Calculated properties

| Formula | Space group | Functional | Remark | Result |
|---|---|---|---|---|
| TiBi2AlO6 | R3 | DFT-HSE06 | doubtful: a missing or small moment may come from starting with too little spin, or none | theoretical band-gap energy 0.00 eV |
| Nb5Ni | Cmmm | DFT-PBEsol | - | electronic density of states near the Fermi level (within about 0.2 eV) 0.987 states/eV per atom |
| FeGaO4 | I41md | DFT-HSE06 | - | magnetic moment 0.00 Bohr magnetons per atom |
| Sn2BAs | Cmcm | PET-OMAD-S (machine-learned potential) | - | lowest q = 0 optical phonon frequency ν$_{opt}$ (minus sign if imaginary) 15.08 1/cm |